formula & symmetry & functional & result \\
\hline
Ni9Al2As & P4/mmm & DFT (r2SCAN) & plasma frequency 2.14 eV; rms Fermi velocity 2.04 ×10⁵ m/s; resistivity times mean free path 26.3 ×10⁻¹⁶ Ω m²; lowest plasma frequency 1.34 eV; highest plasma frequency 2.45 eV; resistivity times mean free path along best axis 19.4 ×10⁻¹⁶ Ω m² \\
SrNi$_{2}$GeAs & I4mm & DFT (r2SCAN) & elastic constant (C11) 178 GPa; elastic constant (C12) 37.3 GPa; elastic constant (C13) 48.4 GPa; elastic constant (C33) 81.3 GPa; elastic constant (C44) 38.0 GPa; elastic constant (C66) 29.6 GPa \\